Simulation summary

Formula & Symmetry & Method & Result \\
\hline
Mn2NiN & P6_3/mmc & r2SCAN & real relative permittivity (n² − k²) at 633 nm -2.3; imaginary permittivity ε″ at 633 nm 21 \\
Ti9Co2Ru18B8 & P4/mbm & r2SCAN & Ti 3d PDOS at E_F (states/eV/Ti atom) 0.28; Co 3d PDOS at E_F (states/eV/Co atom) 0.58; Ru 4d PDOS at E_F (states/eV/Ru atom) 0.36; B 2p PDOS at E_F (states/eV/B atom) 0.10 \\
Sc2VInN & P4/mmm & r2SCAN & principal EFG component V_zz at the N site 0.43 ×10²¹ V/m²; asymmetry parameter η of the N EFG tensor 0.00; N quadrupolar coupling constant C_Q (absolute value) 0.215 MHz; N NQR frequency ν_NQR (highest line) 0.161 MHz \\
V4O7F5 & P1 & r2SCAN+U & distance to the convex hull 5 meV/atom; density 3.47 g/cm3 \\
PdZnAl4 & I4_1/amd & r2SCAN & electronic density of states at the Fermi level N(E_F) 0.30 per eV per atom \\
Sc2Ag12Al7 & P-3 & r2SCAN & formation energy -0.1 eV/atom \\
ScPu2Br6 & C2/m & r2SCAN+rVV10 & effective hole mass in the layer plane 4.2 m0; density-of-states mass m_d* for holes 9.1 m0; effective valence band density of states (300 K) 6.9e+20 cm⁻³; VB1–VB2 splitting in the spin channel of the VBM 0.07 eV \\
Ti3AuH3 & Pm-3n & r2SCAN & CIE L* 79; a* -3; b* 2; C* (CIELAB color) 4 \\
KNaPaTe3 & P2_1/m & r2SCAN+rVV10 & cell volume per atom 35 A^3/atom \\
NpCu2Ge2 & I4/mmm & r2SCAN & net magnetization 0.0 Bohr magnetons per atom \\
Cs3MnCl7 & P4/mbm & r2SCAN+U+rVV10 & electron band mass 7.30 m0 \\
NaTlUS3 & P21/m & r2SCAN+rVV10 & plasma frequency ω_p 0.28 eV; √⟨v_F²⟩ 0.50 ×10⁵ m/s; interconnect figure of merit ρλ 473 ×10⁻¹⁶ Ω m²; min. plasma freq. 0.10 eV; largest principal plasma frequency 0.45 eV; ρλ product along the best axis 227 ×10⁻¹⁶ Ω m² \\
Co2ZnGa & P4/mmm & r2SCAN & cell volume per atom 12 A^3/atom \\
YGa4 & Imma & r2SCAN & Y 4d PDOS at E_F (states/eV/Y atom) 0.39; Ga 4s PDOS at E_F (states/eV/Ga atom) 0.084; Ga 4p PDOS at E_F (states/eV/Ga atom) 0.23 \\
Mg7(HAsO4)4(AsO4)2 & P-1 & r2SCAN & conduction-band density-of-states effective mass 0.45 m0; conduction band effective density of states N_c at 300 K 7.6e+18 cm⁻³; gap to the next-higher conduction band 1.68 eV; m_h 4.5 m0; density-of-states mass m_d* for holes 6.4 m0; effective valence band density of states (300 K) 4.1e+20 cm⁻³ \\
Fe3Rh12Ir & P4/mmm & r2SCAN & μ_0M_s 0.22 T; electron spin polarisation at ε_F 0.0 % \\
RbThSe2F & P2_1/m & r2SCAN+rVV10 & Th quadrupolar coupling constant C_Q (absolute value) 1358 MHz; Th NQR frequency ν_NQR (highest line) 360 MHz; principal EFG component V_zz at the F site 1.15 ×10²¹ V/m²; asymmetry parameter η of the F EFG tensor 0.72 \\
Ce3NpO8 & R-3m & r2SCAN & formation energy -3.7 eV/atom \\
Na6ZnCl8 & Fm-3m & r2SCAN shifted to the HSE06 gap & direct optical absorption onset E_onset at 10 μm⁻¹ 6.82 eV; optical absorption coefficient for vertical transitions at a wavelength of 589 nm 0.00 per μm; theoretical maximum power conversion efficiency of a 0.5 μm thick solar cell from direct absorption 0.0 % \\
VO(AsO4) & Cc & r2SCAN & per-atom electron population of the occupied O(2p) states 4.8; occupied O 2p band center relative to the valence band maximum -2.36 eV \\
Zr2Ti4C3Sb3 & C2/c & r2SCAN & average partial charge on zirconium by Bader partitioning 1.66 e; average partial charge on titanium by Bader partitioning 1.50 e; average partial charge on carbon by Bader partitioning -2.14 e; average partial charge on antimony by Bader partitioning -0.97 e \\
Ni3InAs & Pbcm & r2SCAN & volume-specific absorption cross-section σ_abs/V of a small sphere in H₂O (400–700 nm) 19 μm²/μm³; volume-specific absorption cross-section σ_abs/V of a small sphere in H₂O (700–1350 nm) 5.4 μm²/μm³ \\
Sr3Pt3Sn & Cmcm & r2SCAN & plasma frequency ω_p 3.19 eV; √⟨v_F²⟩ 4.09 ×10⁵ m/s; interconnect figure of merit ρλ 22.4 ×10⁻¹⁶ Ω m²; min. plasma freq. 1.90 eV; largest principal plasma frequency 4.03 eV; ρλ product along the best axis 15.8 ×10⁻¹⁶ Ω m² \\
NaNbOCl4 & C2 & r2SCAN+rVV10 & Nb quadrupolar coupling constant C_Q (absolute value) 122 MHz; Nb NQR frequency ν_NQR (highest line) 20.2 MHz; principal EFG component V_zz at the O site -1.88 ×10²¹ V/m²; asymmetry parameter η of the O EFG tensor 0.52; O quadrupolar coupling constant C_Q (absolute value) 1.16 MHz; O NQR frequency ν_NQR (highest line) 0.332 MHz \\